[DFT-r2SCAN] HfNbAs (Pnma): density = 10.70 g/cm³, energy above competing phases = -97 meV/atom, cohesive energy = 6.11 eV/atom, states at Fermi level = 0.47 per eV per atom